Simulation summary

formula & space group & theory & ΔE$_{f}$ [eV atom⁻¹] \\
\hline
CaCu$_{2}$Zn$_{2}$B & P4/mmm & PET-OMat-S (machine-learned potential) & 0.0 \\